Calculated properties

Task: estimate the rVV10 result for a Sn_Hf^× center (site 1 of 4) in SnHf4Se9Te [Cm] (30-atom host supercell).
Answer: average DOS within approximately ±0.4 eV of the Fermi level 0.249 states/eV per atom

Q: What does HSEsol give for V2Ta5C7 [R-3m]?
A: The average DOS within approximately ±0.4 eV of the Fermi level is 0.284 states/eV per atom.

Task: estimate the HSE result for InLuO3 [Pnma].
Answer: theoretical bandgap energy 4.1 eV

Task: estimate the GAM result for the (100) surface of Ba2Sr8Mg [C2/m] (8.3 Å film).
Answer: average DOS within approximately ±0.2 eV of the Fermi level 1.510 states/eV per atom

Task: estimate the r²SCAN result for the (010) surface of Bi4S5Se [C2/m] (6.1 Å film).
Answer: mean nearest-neighbour distance 2.590 Å, separation of the film's two opposite outermost atomic planes 6.285 Å and shortest nearest-neighbor distance 2.511 Å

Task: estimate the PET-OMat-S (machine-learned potential) result for Ir substituting for Zn in wurtzite-stannite Cu2ZnGeS4 [Pmn21] (1 in 4).
Answer: substitution energy 2.8 eV

Task: estimate the optB88-vdW result for Ti2Si3C5 [Cm] (remark: doubtful).
Answer: hole effective mass (harmonic mean over directions) 1.879 m_0

Q: What does r²SCAN+SOC give for Ca4Sr8Ba [I4/m]?
A: The theoretical bandgap energy is 0.0 eV.

Task: estimate the r²SCAN result for a neutral Y vacancy (next to 3 Sc and 9 Y) in Y3Sc2 [R-3m] (35-atom cell).
Answer: average nearest-neighbor outward relaxation at the defect site 0.017 Å and maximum host-atom displacement 0.072 Å

Q: What does PBEsol+D3(BJ) give for a P_As^× center in ordered In0.5Ga0.5P0.5As0.5 [P-4m2] (32-atom cell, chemical potentials of the pure elements) (remark: doubtful: it includes the strain energy of another functional's geometry)?
A: The formation energy E_f is 0.0 eV.

Task: estimate the v2-sregTM result for PtPdRb2O4 [Amm2].
Answer: average DOS within approximately ±0.2 eV of the Fermi level 0.741 states/eV per atom

Task: estimate the HSE result for the (100) surface of Sr2CuCrO3S [P4/nmm] (3.9 Å film).
Answer: valence band maximum below the vacuum level 2.3 eV

Q: What does DFT-LDA give for a neutral Te vacancy in a sheet of SiBiTe3 (30-atom cell) (remark: doubtful)?
A: The electron affinity χ is 4.5 eV.

Task: estimate the r²SCAN result for the (010) surface plane of Al3Cu2CoZrSc2 [Amm2] (11.3 Å thick).
Answer: surface energy σ 1.6 J m⁻²

Task: estimate the GGA-PBEsol result for the (010) surface of Ni2AuAgSn4 [C2/m] (6.1 Å film).
Answer: surface energy σ 1.1 J m⁻²

Task: estimate the GGA-PBEsol result for an Au_Ru center (site 5 of 5) in IrRu [Cm] (1/15 substitution).
Answer: average DOS within approximately ±0.4 eV of the Fermi level 0.955 states/eV per atom